Simulation summary

r2SCAN predicts that La17ScRuZn17Si18 [Cm] has a formation enthalpy of -0.69 eV/atom.